First-principles data

1. monoclinic Ba6PS2I3 [C2/m, #12]: r2SCAN+rVV10 DOS(E_F) 0.42 per eV per atom
2. monoclinic RbPa2SbS8 [Cm, #8]: r2SCAN+rVV10 effective mass of electrons along the crystallographic b axis 9.4 m₀, m_e* along a 12 m₀
3. monoclinic C13H19NO4 [P2_1, #4]: r2SCAN+rVV10 electron effective mass for density of states calculations 11 m₀, 300 K effective density of conduction-band states N_C 9.7e+20 cm^-3, CB1–CB2 separation 0.00 eV, valence-band density-of-states effective mass 24 m₀, 300 K effective density of valence-band states N_V 2.9e+21 cm^-3, energy separation between the two highest valence bands 0.00 eV
4. monoclinic Zr4Co2In4Ga [P2/m, #10]: r2SCAN meta-GGA formation energy -0.4 eV per atom
5. rhombohedral SrHf4(PO4)6 [R-3, #148]: r2SCAN meta-GGA d_NN(P–O) 1.52 Å, d_NN(Hf–O) 2.01 Å, d_NN(Sr–O) 2.60 Å
6. In5Ga6 [C2/m]: r2SCAN meta-GGA Re ε_r at 633 nm wavelength -42, imaginary part of the dielectric function at 633 nm 26
7. monoclinic La3Au3Ga [C2/m, #12]: r2SCAN meta-GGA formation energy -0.8 eV per atom
8. trigonal LiBiMnF6 [P-31c, #163]: r2SCAN+U total magnetic moment per atom 0.0 μ_B/atom
9. tetragonal NiIn6 [P4/mmm, #123]: r2SCAN meta-GGA V_zz(Ni) -0.65 ×10²¹ V/m², Ni-site field-gradient asymmetry parameter 0.00, Ni quadrupolar coupling constant C_Q (absolute value) 2.53 MHz, Ni NQR frequency ν_NQR (highest line) 1.26 MHz
10. orthorhombic Ru3B [Cmcm, #63]: r2SCAN meta-GGA reflectance at a wavelength of 450 nm 64 %, reflectance at a wavelength of 550 nm 65 %, reflectance at a wavelength of 633 nm 68 %, reflectance at a wavelength of 650 nm 69 %
11. orthorhombic Ra3ThS7 [Imm2, #44]: r2SCAN+rVV10 theoretical direct gap E_g^dir 2.26 eV, theoretical band gap with SOC 2.07 eV
12. Zr4Ru5Sn [P4/mmm]: r2SCAN meta-GGA occupation n_5p per Sn atom 2.6, mean energy of the filled tin 5p states measured from the Fermi level -4.49 eV
13. ScMn3Pt4 [Pmma]: r2SCAN meta-GGA PDOS(E_F) of scandium 3d orbitals per eV per atom of Sc 0.50, PDOS(E_F) of manganese 3d orbitals per eV per atom of Mn 0.23, PDOS(E_F) of platinum 5d orbitals per eV per atom of Pt 0.17
14. tetragonal Hf5VSb2 [I4/mcm, #140]: r2SCAN meta-GGA PDOS(E_F) of hafnium 5d orbitals per eV per atom of Hf 0.88, PDOS(E_F) of vanadium 3d orbitals per eV per atom of V 0.89, PDOS(E_F) of antimony 5s orbitals per eV per atom of Sb 0.016, PDOS(E_F) of antimony 5p orbitals per eV per atom of Sb 0.12
15. monoclinic Li3Mn2US6 [C2/m, #12]: r2SCAN meta-GGA occupation n_3d per Mn atom 5.3, centroid of the occupied Mn 3d PDOS (E_VBM = 0) -2.75 eV, occupation n_6d per U atom 2.7, occupation n_5f per U atom 2.9, centroid of the occupied U 5f PDOS (E_VBM = 0) -1.19 eV, occupation n_3p per S atom 4.8
16. monoclinic LiAgSb2Se4 [P2/m, #10]: r2SCAN + SOC spin-orbit-induced spin splitting in the valence band 0.00 meV, valence-band linear Rashba/Dresselhaus spin-splitting coefficient 0.00 eV Å, spin splitting of the conduction band 0.00 meV, conduction-band spin-splitting constant α 0.00 eV Å